DFT results

We ran r2SCAN+rVV10 on H2 adsorbed on methylated amorphous SiO2 (a model of SiOCH), with 2.8 Si-CH3 and 1.4 OH per nm², carrying the product of Mo(CO)6 → Mo(CO)5* + CO (supercell area of 1.45 nm²) (remark: one patch of a glass that a learned potential made; the slab may have a lower form) and found that its shortest adsorbate–surface H–O distance (H of the adsorbate, O of the surface) is 3.05 angstrom and its total Bader charge of the adsorbed molecule is 0.00 e.
When tetrakis(dimethylamido)hafnium adsorbed on a full inhibitor layer of (dimethylamino)trimethylsilane (bound by SiMe3(NMe2) + H* → SiC3H9* + C2H7N; 3.4 per nm²), less one molecule per cell, on a-InGaZnO4 with an OH site density of 6.9 sites/nm² (supercell area of 1.16 nm²) is calculated with r2SCAN+rVV10 (remark: one patch of a glass that a learned potential made; the slab has a lower form), the shortest adsorbate–surface H–O distance (H of the adsorbate, O of the surface) is 2.36 angstrom, the z(Hf, precursor) − z(top heavy atom, undisturbed layer) is 2.4 angstrom and the total Bader charge of the adsorbed molecule is 0.00 e.
When dimethylbis(methylcyclopentadienyl)hafnium adsorbed on a full inhibitor layer of (dimethylamino)trimethylsilane (bound by SiMe3(NMe2) + H* → SiC3H9* + C2H7N; 2.5 per nm²), less one molecule per cell, on amorphous HfO2 with 6.7 OH per nm² (1.19 nm² cell) is calculated with r2SCAN+rVV10 (remark: one patch of a glass that a learned potential made), the shortest adsorbate–surface H–O distance (H of the adsorbate, O of the surface) is 2.31 angstrom, the z(Hf, precursor) − z(top heavy atom, undisturbed layer) is -0.2 angstrom and the total Bader charge of the adsorbed molecule is -0.01 e.